Computed values

Formula; Symmetry; System; Functional; Result
LiAg2PCl6; R3; -3% biaxial strain in the (0001) plane; HSE06+D3; "calculated smallest direct gap 4.391 eV; E(ε) − E(0) 3.333 meV per atom; mean in-plane stress (negative in compression) -0.515 GPa"
ZrGe3O8; C2/m; -; HSE06@PBE; calculated smallest direct gap 3.784 eV